At the r2SCAN level, a substitutional Sn impurity at the Ge site (SnGe) in Ge1 N3 Sr3 (R-3) (substitution level 1/6) shows a substitution energy E_sub of 0.81 eV. At the HSE06 level, SrS6 (C2/c) shows a formation energy per atom of -0.54 eV atom⁻¹. According to HISS, the (0 1 0) surface plane of Cs2 K2 O4 Os1 (C2/m) (6.4 Å thick layer) has a theoretical energy gap of 1.88 eV. According to r2SCAN, a neutral vacancy on the C sublattice (VC) (next to 1 Al, 3 Nb and 2 Ti) in Al1 C4 Nb2 Ti1 (P-1) (32-site supercell) has a density of states N(E) averaged over approximately EF ± 0.4 eV of 0.249 states/eV per atom. At the PET-OMAD-S (machine-learned potential) level, the (0 0 1) surface plane of monoclinic germanium dioxide (7.0 Å thick layer) shows a γ_surf of 1.26 J/m^2. According to HISS+SOC, a two-dimensional (2D) nanosheet of Hf1 S3 Se3 Zr2 (R3) (thickness of 2 layers) (remark: doubtful) has an ionisation energy of 6.65 eV. According to HISS, a substitutional S impurity at the Te site (STe) in Ag2 Fr1 K1 Te2 (P-3m1) (substitution level 1/8) has a theoretical maximum bandgap in the neighbourhood of the Fermi energy of 1.448 eV and a theoretical HOMO-LUMO energy gap ΔEHL of 1.448 eV. At the LDA level, a neutral Bi vacancy (next to 2 Bi and 10 In) in In13Bi3 (Amm2) (32-atom cell, Bi-rich) (remark: doubtful: it includes the strain energy of another functional's geometry) shows a ΔEf of 0.26 eV.